Computed values

ωB97M-V//ωB97X-D3(BJ) run on gas-phase conversion of ReCl5 to Re(SiH3)Cl4 via silylation by SiH4 with release of HCl finished: Eckart tunnelling factor κ at 100 °C for the highest TS = 1.5, Eckart tunnelling factor κ at 200 °C for the highest TS = 1.3, Eckart tunnelling factor κ at 300 °C for the highest TS = 1.2, Eckart tunnelling factor κ at 400 °C for the highest TS = 1.1
PBEsol on HSE06 geometries run on HZO [Pc, No. 7], complex formed by strontium on the hafnium site and scandium on the hafnium site, polar orthorhombic phase, Hf and Zr in alternate (001) planes, charge 0, spin 1/2, about C1 symmetry, nucleus: Zr with 7 O at 2.01 to 2.29 Å, 4.04 Å from the atom with the most spin (remark: a lower, rearranged state exists; the isotropic part is numerically unsure by about 3 MHz; the isotropic part lacks core polarization) finished: isotropic ⁹¹Zr HFCC = -15.1 MHz
PBEsol ΔSCF on r2SCAN+rVV10 geometries run on bare, unpassivated (110) In0.5Ga0.5As, surface As atom (bonded to 2 Ga and In, and to Ga of the adsorbate; 0.4 Å below the adsorbate-free surface's top heavy atom) beside reacted GaMe3 (split into C2H6Ga (on As) and CH3 (on Ga)), surface coverage 0.69 nm⁻² (remark: its lab check passed, but had no case like this; the alloy is an ordered stand-in; other products may be lower) finished: XPS chemical shift of As 3d5/2 from the substrate component = 0.18 eV
RPBE//r2SCAN+rVV10 run on (-111) face of β-ZrF4, reaction Zr* + 4 F* + 3 Ga(NMe2)3(g) → Zr vacancy + ZrF(NMe2)3(g) + 3 GaF(NMe2)2(g) at a top Zr atom (originally bonded to 6 F), periodic surface cell, 1.80 nm² in area (remark: r2SCAN+rVV10 missed its lab check on which materials etch) finished: ΔE_rxn per atom removed (overall reaction) = 1.63 eV
ωB97X-D3(BJ) run on gas-phase oxidative addition Cu(hfac) + SiH2Cl2 → Cu(SiH2Cl)(hfac)Cl, hfac: hexafluoroacetylacetonate finished: triplet-path activation entropy from the free reactants (298 K, 1 bar) = -149.5 J/(mol K), zero-point vibrational energy (ZPVE) contribution to the enthalpy of activation from the isolated reactants on the triplet surface = -3.4 kJ mol⁻¹
HSE06 ΔSCF run on HfO2/SiO2 bilayer on (001)-oriented Si0.75Ge0.25 epitaxially strained to the Si lattice, O atom (bonded to 2 Si at 1.61 to 1.62 Å with an angle of 152°; 3.0 Å from the defect's centre; 2.4 Å into the amorphous SiO2 from the Si0.75Ge0.25/SiO2 interface at the channel's upper face) at a Si dangling bond (backed by one Ge, one O and one Si) with added S (charge -1; 0.2 Å into the Si0.75Ge0.25 from the Si0.75Ge0.25/SiO2 interface at the channel's upper face) in a stack (remark: atoms' shifts narrowly missed their lab check; one small model of the interface; the alloy is an ordered stand-in) finished: ΔBE of O 1s (reference: mean line inside the a-SiO2 on top of the channel, defect absent) = -0.59 eV
r2SCAN+rVV10 run on B2H6 on the bare (10-10) surface of wurtzite ZnO, coverage 0.75 × 10¹⁴ cm⁻², molecular state (remark: at best metastable, as a reacted form is lower in r2SCAN+rVV10) finished: adsorption-induced deformation energy of the surface = 0.09 eV, adsorbate distortion energy = 0.03 eV, interaction energy (E_int) of the distorted fragments, adsorbate and surface = -0.85 eV, nonlocal correlation contribution to the adsorption energy (dispersion) = -0.22 eV
r2SCAN on r2SCAN+rVV10 geometries run on TiN(111), with a full layer of NH in the places of the next N, C atom (bonded to H and 2 C) of intact adsorbed hexafluoroacetylacetone (enol), coverage 1.08 per nm² (remark: an idealized termination; a bond of the surface opens) finished: initial-state Bader charge of C (no core hole) = 0.06 e, Q_Bader of C (final state, incl. core-hole charge) = -1.25 e, number of electrons gained by the adsorbate on core-hole formation from Bader analysis, which overestimates the charge transfer = 0.68
r2SCAN run on amorphous Ga-Zn-O with Ga:Zn = 2:1, Ga atom (with a share of the trapped electrons; neighbours O at 1.91, 1.93 and 1.94 Å; nearest metal Ga at 2.65 Å; 1.49 Å from the defect) at an O vacancy (charge 0; the missing O was bonded to 2 Ga and 1 Zn; nearest metals Ga at 1.4 Å, Ga at 1.5 Å, Zn at 2.1 Å, Zn at 3.1 Å and Ga at 3.1 Å) (remark: such values missed their lab check; a learned potential made the glass) finished: C_Q(⁷¹Ga) = 24.5 MHz, quadrupolar asymmetry = 0.47
RPBE//r2SCAN+rVV10 run on Si0.5Ge0.5(100)(2×1) with two H per dimer (one on each atom), etch step (*Ge)(*Si)(*SiH)GeF + HF(g) + H2O(g) → (*Ge)(*SiH)GeF2 + *SiH + H2O(g) (HF breaking the Ge-Si back bond, with H2O as the proton's relay), Ge with F at 1.77 Å, Si at 2.40 and 2.47 Å and Ge at 2.44 Å in the initial state, 2.40 Å bond ruptured, 1.22 nm² per cell (remark: r2SCAN+rVV10 missed its lab check on barriers; one random arrangement of the alloy) finished: E(TS) − E(adsorbed reactants) = 2.03 eV, TS energy relative to isolated reactants = 1.57 eV, backward activation energy E_a,b (adsorbed products as reference) = 1.29 eV
HSE06 ΔSCF on r2SCAN+rVV10 geometries run on α-cristobalite SiO2(101) slab with single (Q3) silanols at a coverage of 4.9 nm⁻², Ga atom (bonded to O and 2 C, and to O of the surface) of intact adsorbed GaMe2(OiPr), surface coverage 0.61 nm⁻² (remark: its lab check passed, but had no case like this; its calibration, in a metal, may not carry over) finished: binding energy E_b of the gallium 2p3/2 level with respect to the vacuum level of the surface without adsorbates (calibrated to one measured line) = 1123.09 eV
DD-PBE0 on r2SCAN geometries run on an extra Li atom in amorphous HfO2, Fermi level at mid-gap (remark: not checked against measurements; a learned potential made the glass) finished: equilibrium charge state = 1 e
r2SCAN run on Cl_O in a-InGaZnO4 (cooling rate 270 K/ps), at the oxygen position bound to zinc at 1.89, 1.95 and 2.10 Å and to indium at 2.17 Å before defect formation (remark: a learned potential made the glass; not checked against measurements; one site in one model; includes a lasting rearrangement of the glass) finished: Fermi level, counted upwards from the conduction band minimum, at which the ion takes two electrons and parts into a neutral O vacancy and a distant ion (charge +1) = 1.00 eV
HSE06 on r2SCAN geometries run on Ga2O3 in the amorphous phase, Ga atom (bonded to 5 O; 3.67 Å from the defect) at an O vacancy (charge 0; the missing O was bonded to 3 Ga; nearest metals Ga at 1.4 Å, Ga at 1.6 Å, Ga at 2.3 Å, Ga at 3.1 Å and Ga at 3.6 Å) (remark: such values missed their lab check; a learned potential made the glass) finished: C_Q(⁷¹Ga) = 9.5 MHz
ωB97X-D3(BJ) run on the transition state of the gas-phase reaction Hf(MeCp)2(CH3)2 + Si(OH)2(OSiH3)2 → Hf(OSi(OH)(OSiH3)2)(MeCp)2(CH3) + CH4, singlet path; second reactant: a molecular model of a geminal silanol; surface modeled: silica finished: interatomic distance R(Hf-C) of the cleaving bond = 2.51 Å, MBO of the breaking Hf–C bond = 0.76, interatomic distance R(H-O) of the cleaving bond = 1.05 Å, MBO of the breaking H–O bond = 0.60, distance between the Hf and O atoms of the bond being made = 2.34 Å, Mayer bond order of the incipient Hf···O bond = 0.32
r2SCAN run on zinc-blende InP [F-43m], P on In's site next to P on In's site, charge 0, C1 symmetry, local vibrational mode: the 6th highest of 15 found about its light atoms, mostly of atoms other than the defect's P and P, in a phonon gap (remark: its lab check passed, but had no case like this; further local modes may be missing) finished: harmonic vibrational frequency = 276 cm⁻¹
transition-state theory on r2SCAN+rVV10 run on glassy AlF3, ligand transfer F* + AlH(CH3)2 → H* + AlF(CH3)2, which hands H to a top Al atom (originally bonded to 5 F), periodic surface cell, 1.39 nm² in area (remark: this method missed its lab check on barriers; a higher saddle may lie on the way; one site of one small amorphous model; the barrier may be largely the molecule's release from another site; the products lie above the transition state) finished: log10(k/s⁻¹) from the adsorbed state at 150 °C = 1.8, log10(k/s⁻¹) from the adsorbed state at 250 °C = 3.9, log10(k/s⁻¹) from the adsorbed state at 350 °C = 5.4
HSE06 on r2SCAN+rVV10 geometries run on polar orthorhombic (Pca21) Hf0.5Zr0.5O2 with Ce on 12.5% of the cation sites, +2% biaxially strained (111) film, disorder represented by a single Hf14Zr14Ce4O64 SQS, concerted polarization flip via Pbcm as the oxygens pass between cations from one side of their plane to the other (remark: not checked against measurements) finished: activation barrier for ferroelectric switching = 187.7 meV per formula unit
transition-state theory with Eckart tunneling on PBE0-D3(BJ)//ωB97X-D3(BJ) run on addition MoOCl4(g) + HCOOH(g) → Mo(HCOO)(OH)Cl4(g) (remark: not checked against measurements; may be far slower at low pressure) finished: base-10 logarithm of the limiting high-pressure rate constant k_∞ in cm³ molecule⁻¹ s⁻¹ at 100 °C = -27.9, base-10 logarithm of the limiting high-pressure rate constant k_∞ in cm³ molecule⁻¹ s⁻¹ at 200 °C = -25.0, base-10 logarithm of the limiting high-pressure rate constant k_∞ in cm³ molecule⁻¹ s⁻¹ at 300 °C = -23.1, base-10 logarithm of the limiting high-pressure rate constant k_∞ in cm³ molecule⁻¹ s⁻¹ at 400 °C = -21.8
r2SCAN+rVV10 with HSE06 band edges run on Bi1 Sb1 Te3 [P2/m, No. 10], chlorine interstitial defect, ordered alloy, elemental reference states for all atomic chemical potentials (remark: an unsure finite-size correction; a lower state may be missing; not converged with the cell's size; not checked against measurements) finished: defect formation energy with E_F halfway between the VBM and CBM = 0.17 eV, most stable charge state with the Fermi level at midgap = -1 e
r2SCAN+rVV10 on rescaled rev-vdW-DF2 geometries run on single Zr-for-Ta substitution 1.2 Å under the terminating Si plane of TaSi2(10-12) (remark: the same calculation in rev-vdW-DF2 missed its lab check on pure metals) finished: E_f(Zr_Ta) with respect to solid Zr and Ta = -0.56 eV, impurity segregation energy, E(this site) − E(same site type 4.2 Å deep) = -0.57 eV
DD-PBE0 on HSE06 geometries run on aluminum nitride, complex formed by a nitrogen vacancy defect and gallium on the aluminum site, charge -2, spin 1/2, about Cs symmetry, nucleus: N with 3 Al at 1.85 to 1.86 Å and 1 Ga at 2.06 Å, 4.3 Å from the atom with the most spin, mean of 2 alike finished: ¹⁴N Fermi contact hyperfine constant = 7.13 MHz, dipolar hyperfine coupling T of ¹⁴N (A∥ = A_iso + 2T) = 0.84 MHz, ¹⁴N NQCC = 0.72 MHz, N↑ − N↓ in the atom's Voronoi cell = 0.018 electrons
binary-encounter-Bethe (BEB) theory on Hartree-Fock orbitals with an ωB97M-V threshold run on gaseous AsH2(NiPr2), name: (diisopropylamino)arsine (remark: not checked against measurements) finished: σ_ion (total, electron impact, 50 eV) = 21.4 Å², σ_ion (total, electron impact, 70 eV) = 22.6 Å², σ_ion (total, electron impact, 100 eV) = 21.9 Å², σ_ion (total, electron impact, 200 eV) = 17.2 Å², σ_ion (total, electron impact, 500 eV) = 9.96 Å², σ_ion (total, electron impact, 1000 eV) = 6.01 Å²
r2SCAN+rVV10 run on Ru(0001) with hcp-site O at one-quarter-monolayer coverage in a (2×2) arrangement, band of the bend of CH bonded to two C and Pt (the 2nd highest in wavenumber of 7 such; one mode per cell) at the reacting site after the step Pt(MeCp)Me3 → Pt(MeCp)Me2* + Me*, computational cell 1.0 nm² in area (remark: not checked against measurements; the product may have lower forms) finished: I_IR per cell (E ⊥ surface) = 0.0 km/mol
HSE06 (relaxed in HSE06) run on F on O's site in amorphous In-Ga-Zn oxide (In:Ga:Zn = 3:1:1), at an O site originally bonded to In at 2.03 Å, In at 2.06 Å, In at 2.09 Å (remark: a learned potential made the glass; not checked against measurements; one site in one model) finished: Fermi level, counted upwards from the conduction band minimum, at which the ion takes two electrons and parts into a neutral O vacancy and a distant ion (charge +1) = 0.67 eV
TASK on r2SCAN+rVV10 geometries run on N-doped 2H-MoTe2 (P63/mmc) with 2.08% of Te sites substituted (5.4×10²⁰ cm⁻³), neutral dopants periodically arranged in the layered bulk, cell fixed to the undoped r2SCAN+rVV10 one, spin-orbit interaction omitted (remark: not checked against measurements; its carriers are neither clearly free nor bound) finished: dopant-induced CB edge shift (host-core reference) = 0.061 eV, conduction-band-edge spectral weight after doping = 86 %, N contribution to the conduction band minimum = 0.1 %, minority-minus-majority spin splitting of the conduction band minimum (CBM) = 0.024 eV
r2SCAN run on palladium [Fm-3m, No. 225], interstitial argon diffusion, resting state: Ar_Pd + kicked-out Pd (remark: not checked against measurements; run without spin, though r2SCAN would give the crystal moments; the small cell strains the interstitial, raising its energy; the small cell strains the saddle, raising its energy; a lower path may have been missed; reaching this path from the most stable site may cost more) finished: migration energy for three-dimensional diffusion excluding zero-point energy = 0.24 eV, migration energy for three-dimensional diffusion including zero-point energy = 0.24 eV
HSE06-D3//r2SCAN+rVV10 run on WF6 on the clean rutile GeO2(110) surface, coverage 0.93 × 10¹⁴ cm⁻², molecular state (remark: not checked against measurements; partly dissociated, with a bond stretched by over 18%; depends on the slab's thickness) finished: E_slab+ads − E_slab − E_ads,free = -0.87 eV
rev-vdW-DF2//r2SCAN+rVV10 run on H-passivated 4H-SiC(000-1), one H on each outermost C, after 2.0 O per nm² have been taken up, reaction 1/2 O2(g) → O(surface), periodic surface cell, 0.98 nm² in area (remark: r2SCAN+rVV10 missed its lab check on metals; a rebuilt layer, which a real surface needn't reach; on the hexagonally stacked one of this polytype's two terraces) finished: avg. reaction energy, zero to current coverage = -2.12 eV, average ΔE of reaction over the coverage range from 1.0 per nm² to the present coverage = -2.35 eV
r2SCAN on HSE06 geometries run on sinoite (disilicon dinitride oxide), complex formed by antisite oxygen on the nitrogen sublattice and carbon on the nitrogen site, charge +1, spin 1/2, about C1 symmetry, nucleus: Si with 1 O at 1.62 Å, 2 N at 1.71 to 1.73 Å and 1 C at 1.82 Å, 1.82 Å from the atom with the most spin (remark: the isotropic part lacks core polarization) finished: isotropic hyperfine interaction with the ²⁹Si nucleus = 36.2 MHz, b(²⁹Si) (A∥ = a + 2b) = -0.94 MHz
DD-RSH-CAM run on rhombohedral lanthanum aluminate, lead on the aluminum site finished: shortest Pb–O separation, defect charge +1 = 2.06 Å, Pb off-site displacement, q = +1 = 0.00 Å, shortest Pb–O separation, defect charge -1 = 2.22 Å, Pb off-site displacement, q = -1 = 0.35 Å
binary-encounter-Bethe (BEB) theory on Hartree-Fock orbitals with an ωB97M-V threshold run on gaseous Ga(NEtMe)2, name: bis(ethylmethylamido)gallium (remark: this method missed its lab check) finished: total electron-impact ionization cross section at the peak = 23.6 Å²